DFT results

- underdense amorphous InGaZnO4 of density 5.24 g/cm³, O atom (of a hydroxyl; neighbours Zn at 1.96 Å (which has 4 O), Zn at 2.01 Å (4 O); H at 0.967 Å; 0.97 Å from the defect) at interstitial H (charge -1; as a hydroxyl; nearest metals Zn at 2.4 Å, Zn at 2.4 Å, Ga at 2.7 Å, In at 3.0 Å and Zn at 3.4 Å): LAK ΔSCF on r2SCAN geometries (remark: a learned potential made the glass; metals trap two of the electrons, and in HSE06 such forms are almost never as stable as charge +1; includes a lasting rearrangement of the glass; without the cell's charged background, about 0.2 eV higher per unit of positive charge) O 1s binding energy relative to the average for oxygen in the defect-free film 0.71 eV